DFT results

Formula, Space group, Functional, Remark, Incompressibility [GPa]
Y3GaO, Pm-3m, DFT (PBEsol), -, 93
Ni2Sn, Fd-3m, DFT-LDA, -, 168
Zn2SnSiSb2P2, P1, PET-MAD-S 1.6 (machine-learned potential), -, 60
CdZnIn4O8, F-43m, PET-OMAD-S (machine-learned potential), -, 143
TiNi5Al4, P4/mmm, MACE-MPA-0 (machine-learned potential), -, 163
BaGd2O3, C2/m, r2SCAN meta-GGA, -, 106
Ba2CrTeO6, Fm-3m, DFT (PBEsol), doubtful, 148
Cr2MoMn, R-3m, DFT (PBEsol), doubtful, 213
CsPtO6I, P312, DFT (PBEsol), -, 55
Sc2GaAlN4, P4/mmm, DFT (PBEsol), -, 217
CuHg2ScSe4, I-4, SevenNet-l3i5 (machine-learned potential), -, 45
Ca6Ge2O, Fm-3m, DFT (PBEsol), -, 45